{"compound": "Ga-Zn-O in the amorphous phase (Ga:Zn at. ratio 1:5)", "system": "O atom (bonded to 4 Zn; 2.82 Å from the defect) at an O vacancy holding one H (charge -1; as H on metal; the missing O was bonded to 4 Zn; nearest metals Zn at 1.6 Å, Zn at 1.8 Å, Zn at 1.8 Å, Zn at 2.5 Å and Zn at 3.4 Å)", "method": "HSE06 on r2SCAN geometries", "remark": "such values missed their lab check; a learned potential made the glass; metals trap two of the electrons, and in HSE06 such forms are almost never as stable as charge +1", "quadrupole coupling C_Q of ¹⁷O [MHz]": -3.08}
{"compound": "amorphous In-Zn oxide (In:Zn = 1:2)", "system": "O atom (bonded to 2 In and 2 Zn at 1.97 to 2.25 Å) (the higher in coupling of 2 such), defect-free, quenched sample 4", "method": "DFT (r2SCAN)", "remark": "such values missed their lab check; a learned potential made the glass", "quadrupole coupling C_Q of ¹⁷O [MHz]": -3.17, "field-gradient asymmetry η": 0.70}
{"compound": "Ga-Zn-O in the amorphous phase (Ga:Zn at. ratio 5:1)", "system": "O atom (bonded to 3 Ga; 2.26 Å from the defect) at an O vacancy (charge +2; the missing O was bonded to 3 Ga; nearest metals Ga at 1.8 Å, Ga at 2.0 Å, Ga at 2.4 Å, Ga at 3.2 Å and Ga at 3.2 Å)", "method": "HSE06 on r2SCAN geometries", "remark": "such values missed their lab check; a learned potential made the glass", "quadrupole coupling C_Q of ¹⁷O [MHz]": 5.30}
{"compound": "amorphous In-Zn oxide (In:Zn = 5:1)", "system": "O atom (bonded to 3 In and 1 Zn; 2.63 Å from the defect) at an O vacancy with one H 3.4 Å away (charge -1; as H on metal; the missing O was bonded to 3 In and 1 Zn; the metals nearest to the vacant site are In at 1.7 Å, In at 2.0 Å, In at 2.4 Å, In at 2.5 Å and Zn at 3.7 Å)", "method": "HSE06 on r2SCAN geometries", "remark": "such values missed their lab check; a learned potential made the glass; the structure isn't a minimum in HSE06; it may ionize in a larger cell; metals trap two of the electrons, and in HSE06 such forms are almost never as stable as charge +1", "quadrupole coupling C_Q of ¹⁷O [MHz]": 2.96}
{"compound": "amorphous In-Ga oxide (In:Ga = 1:1)", "system": "O atom (bonded to 1 In and 2 Ga; 3.50 Å from the defect) at an O vacancy (charge 0; the missing O was bonded to 3 In and 1 Ga; nearest metals In at 1.7 Å, In at 2.0 Å, In at 2.4 Å, Ga at 2.4 Å and Ga at 3.4 Å)", "method": "DFT (r2SCAN)", "remark": "such values missed their lab check; a learned potential made the glass", "quadrupole coupling C_Q of ¹⁷O [MHz]": 4.99, "field-gradient asymmetry η": 0.83}
{"compound": "amorphous In-Ga oxide (In:Ga = 2:1)", "system": "O atom (bonded to 1 In and 2 Ga; 2.75 Å from the defect) at an O vacancy holding one H (charge +1; as H on metal; the missing O was bonded to 1 In and 2 Ga; nearest metals Ga at 1.8 Å, Ga at 2.0 Å, In at 2.6 Å, In at 3.3 Å and In at 3.3 Å)", "method": "DFT (r2SCAN)", "remark": "such values missed their lab check; a learned potential made the glass", "quadrupole coupling C_Q of ¹⁷O [MHz]": 5.39, "field-gradient asymmetry η": 0.40}
{"compound": "In-Ga-O in the amorphous phase (In:Ga at. ratio 1:2)", "system": "O atom (bonded to 3 Ga at 1.83 to 1.91 Å), defect-free, melt-quenched sample 5", "method": "DFT (r2SCAN)", "remark": "such values missed their lab check; a learned potential made the glass", "quadrupole coupling C_Q of ¹⁷O [MHz]": 4.81, "field-gradient asymmetry η": 0.69}
{"compound": "amorphous oxide with a metal composition of In:Ga:Zn = 1:2:1", "system": "O atom (bonded to 1 In and 2 Ga; 3.57 Å from the defect) at an O vacancy (charge +2; the missing O was bonded to 1 In, 1 Ga and 1 Zn; nearest metals Zn at 2.4 Å, Ga at 2.8 Å, In at 2.9 Å, Ga at 3.1 Å and Ga at 3.2 Å)", "method": "HSE06 on r2SCAN geometries", "remark": "such values missed their lab check; a learned potential made the glass", "quadrupole coupling C_Q of ¹⁷O [MHz]": 4.74}